DFT results

The initial uptake of HfI4 with no inhibitor on bare Co(0001) as against amorphous SiO2 with 4.1 × 10¹⁴ OH/cm² (precursor partial pressure 10 Pa) was studied in transition-state theory on optB88-vdW//r2SCAN+rVV10 (no better than guessing on published processes) (remark: r2SCAN+rVV10 missed its lab check on sticking probabilities; first steps on ideal surfaces, not a film's selectivity; one patch of a glass that a learned potential made; the reference surface relaxed to a lower form; the slab has a lower form; this approach missed its lab check on selectivity; uptake on Co(0001) may be too high), where its log10 of the uptake rate on Co(0001) over that on SiO2 (150 °C) equals 0.0, its log10 of the uptake rate on Co(0001) over that on SiO2 (250 °C) equals 0.0 and its log10 of the uptake rate on Co(0001) over that on SiO2 (350 °C) equals 0.0.